Simulation summary

DD-PBE0 on HSE06 geometries run on monoclinic hafnium oxide, interstitial nitrogen neighboring titanium incorporated on the hafnium sublattice, charge 0, spin 1/2, about C1 symmetry, nucleus: O with 1 N at 1.32 Å, 1 Ti at 1.94 Å and 2 Hf at 2.54 to 2.81 Å, part of the defect, 1.32 Å from the atom with the most spin (remark: this charge is never the stable one) finished: isotropic ¹⁷O hyperfine coupling a = -29.4 MHz, axial ¹⁷O hyperfine coupling b (A∥ = a + 2b) = -61.5 MHz, quadrupole coupling eQVzz/h of ¹⁷O = -8.17 MHz, net spin on the atom (in its Voronoi cell) = 0.346 electrons
DD-PBE0 on HSE06 geometries run on monoclinic ZrO2 (P21/c), Ge on Zr's site next to interstitial O, charge +1, spin 1/2, about C1 symmetry, nucleus: O with 1 O at 1.32 Å, 1 Ge at 1.97 Å and 2 Zr at 2.56 to 2.83 Å, part of the defect, 1.32 Å from the atom with the most spin finished: isotropic ¹⁷O hyperfine coupling a = -36.3 MHz, axial ¹⁷O hyperfine coupling b (A∥ = a + 2b) = -80.7 MHz, quadrupole coupling eQVzz/h of ¹⁷O = -12.3 MHz, net spin on the atom (in its Voronoi cell) = 0.439 electrons
r2SCAN on HSE06 geometries run on HZO (HfZrO4) (#7), zirconium vacancy neighboring tungsten incorporated on the hafnium sublattice, polar orthorhombic phase, Hf and Zr in alternate (001) planes, charge -3, spin 1/2, about C1 symmetry, nucleus: O with 1 W at 2.06 Å, 1 Hf at 2.07 Å and 1 Zr at 2.16 Å, 2.06 Å from the atom with the most spin (remark: in a test radical the isotropic part was over 25% off the all-electron value) finished: isotropic ¹⁷O hyperfine coupling a = -7.19 MHz, axial ¹⁷O hyperfine coupling b (A∥ = a + 2b) = -5.01 MHz
r2SCAN on HSE06 geometries run on alpha-alumina (#167), zinc incorporated on the aluminum sublattice neighboring zinc incorporated on the aluminum sublattice, charge +1, spin 3/2, about C1 symmetry, nucleus: O with 3 Al at 1.88 to 2.01 Å and 1 Zn at 2.08 Å, 2.78 Å from the atom with the most spin (remark: the ground state is unsure; in a test radical the isotropic part was over 25% off the all-electron value) finished: isotropic ¹⁷O hyperfine coupling a = -15.0 MHz, axial ¹⁷O hyperfine coupling b (A∥ = a + 2b) = -15.1 MHz
r2SCAN on HSE06 geometries run on hafnium silicate (HfSiO4) (#141), nickel incorporated on the hafnium sublattice, charge -1, spin 3/2, about Cs symmetry, nucleus: O with 1 Si at 1.62 Å and 1 Hf at 2.09 Å, 2.35 Å from the atom with the most spin (remark: in a test radical the isotropic part was over 25% off the all-electron value) finished: isotropic ¹⁷O hyperfine coupling a = -15.3 MHz, axial ¹⁷O hyperfine coupling b (A∥ = a + 2b) = -8.01 MHz
DD-PBE0 on HSE06 geometries run on beta-gallium oxide (#12), zirconium incorporated on the gallium sublattice neighboring zinc incorporated on the gallium sublattice, charge +1, spin 1/2, on the Ga site with 4 O at a mean 1.84 Å and the Ga site with 6 O at a mean 2.00 Å, about C1 symmetry, nucleus: O with 3 Ga at 1.87 to 2.03 Å, 2.38 Å from the atom with the most spin finished: isotropic ¹⁷O hyperfine coupling a = -56.1 MHz, axial ¹⁷O hyperfine coupling b (A∥ = a + 2b) = -41.7 MHz, quadrupole coupling eQVzz/h of ¹⁷O = 1.02 MHz, net spin on the atom (in its Voronoi cell) = 0.246 electrons